Formula; Space group; Method; Electronic DOS in a window of about ±0.2 eV centered on the Fermi energy [states/eV per atom]
Pt8Sc; I4/mmm, #139; WC; 0.957